Computed values

We ran r2SCAN+rVV10//rev-vdW-DF2 on the reaction Al(CH3)2Cl* → Al(CH3)2* + Cl* on Al/Co-terminated CoAl(110) precovered with 6.6 Cl per nm² (0.91 nm² cell) (remark: the same calculation in rev-vdW-DF2 missed its lab check on clean surfaces' barriers; the energy of spin polarization is rev-vdW-DF2's; the program warned about an electronic state; the layer rearranges into a higher form than its reference, and a lower one may exist; any barrier to entering the layer is left out; no saddle, and the path may rise further; the slab's lower magnetic state isn't used) and found that its energy of the proposed path's top relative to the gas-phase reactant is 0.09 eV.